crystal & symmetry & system & lab value & functional & remark & result \\
\hline
ScAlO$_{3}$ (scandium aluminate) & No. 161 & - & ScAlO3 (perovskite, Pnma): density 4.28 g/cm³ & DFT (PBEsol) & - & density 4.091 g cm⁻³; ⟨d$_{NN}$⟩ 1.912 Å; cell length a 5.064 Å; c lattice constant 13.15 Å; avg. distance from Sc to its 6 NNs 2.121 Å; avg. distance from Al to its 6 NNs 1.922 Å \\
In$_{3}$GaSe$_{2}$S$_{2}$ & No. 156 & - & - & PBE+D3(BJ) & - & theoretical widest gap in the density of states around E$_{F}$ 0.580 eV; theoretical HOMO-LUMO gap 0.580 eV \\
titanium vanadium oxide TiVO$_{4}$ & No. 113 & (100) surface plane, 6.9 Å film & - & DFT (PBE) & - & work function 5.45 eV \\
intermetallic Mg$_{3}$CdCu$_{8}$ & No. 115 & - & - & DFT (PBEsol) & - & theoretical E$_{gap}$ 0.00 eV \\
Ga$_{2}$Al$_{3}$PSb$_{4}$ (11-20) & No. 160 & 8.5 Å film & - & HSE06 hybrid DFT & - & ionization energy 5.25 eV \\
AlN (aluminum nitride) & - & film with its surfaces parallel to the (10-10) planes, about 14 Å thick & - & DFT (PBE) & - & electron affinity 2.95 eV \\
KNaLi$_{6}$Pb$_{2}$O$_{8}$ & No. 1 & - & - & r2SCAN meta-GGA & - & largest normal-mode wavenumber at the simulation cell's Brillouin-zone center 613.2 1/cm \\
Si$_{5}$C$_{3}$Ge$_{2}$ (100) & No. 5 & 15.3 Å film & - & HSE06 hybrid DFT & doubtful: the cells may differ in a second way, such as a distortion that only some of them made, so their differences needn't come from the stated change & theoretical minimum direct band gap 0.942 eV \\